First-principles data

palladium thiophosphate (Pd3P2S8) (P-3m1), phosphorus-site tin (SnP), 1 in 4 | PBE (remark: doubtful) | total spin moment per cell: 0.000 μ_B | largest atomic spin magnetic moment: 0.000 μ_B